Computed values

Within r2SCAN+rVV10, a (110)-oriented tetragonal VMnP surface (P4/nmm, tetragonal) is found to have a surface energy of 2.0 J/m^2. a (001)-oriented monoclinic FeTi2N3 surface (P2_1/m, monoclinic) was studied in RPBE, where its H adsorption energy (RPBE) equals -0.38 eV, its *OH adsorption energy ΔE from RPBE equals 0.08 eV and its RPBE adsorption energy of H relative to that of OH equals -0.46 eV. Within r2SCAN, cubic YPt6O8 (Pm-3, cubic) is found to have a formation energy from the elements of -1.1 eV atom⁻¹. a (001)-oriented monoclinic Y4In2Se7 surface (P2_1/m, monoclinic) was studied in r2SCAN+rVV10, where its IP equals 5.7 eV. Within r2SCAN, epsilon-FeSi (P213) (no spin) is found to have a density of 6.53 g/cm³ and an atomization energy per atom of 4.94 eV atom⁻¹. When FeSi (P213) is measured, the density is 6.1 g/cm³. a (210)-oriented orthorhombic ZrNiSb surface (Pnma, orthorhombic) (ISPIN = 1) was studied in r2SCAN, where its surface energy equals 1.3 J/m^2. tetragonal Zr6Cu3Bi2Sb7 (P-4m2, tetragonal) was studied in r2SCAN, where its net spin moment equals 0.0 μB per atom. Within r2SCAN+rVV10, orthorhombic Ag3VS4 (Pmn2_1, orthorhombic) is found to have a calculated energy band gap of 0.7 eV. hexagonal Ta2Fe3Si (P6_3/mmc, hexagonal) was studied in r2SCAN, where its average volume per atom equals 13 A^3/atom. Ag2Ga2SeS3 (C2) was studied in r2SCAN, where its formation energy from the elements equals -0.6 eV atom⁻¹. tetragonal SrTaN2 (P4/nmm, tetragonal) was studied in r2SCAN, where its density equals 7.77 g/cm³, its E_compound − E_competing phases equals 179 meV atom⁻¹, its atomization energy per atom equals 6.01 eV atom⁻¹ and its N(E_F) equals 0.56 per eV per atom. rhombohedral NiAl6TiO12 (R3c, rhombohedral) was studied in r2SCAN, where its average volume per atom equals 9 A^3/atom.